With ωB97X-D3(BJ), we obtain for the pre-reactive complex for the protonolysis reaction Hf(CH3O)Cl3 + CH3OH → Hf(CH3O)2Cl2 + HCl in the gas phase (multiplicity = 1) a scissile Hf–Cl bond distance of 2.39 Å, a MBO of the Hf–Cl bond that breaks in the reaction of 0.94, a scissile H–O bond distance of 0.97 Å, a MBO of the H–O bond that breaks in the reaction of 0.94, a Hf–O separation for the bond created by the reaction of 2.32 Å and a Hf-O Mayer bond order (bond formed by the reaction) of 0.32.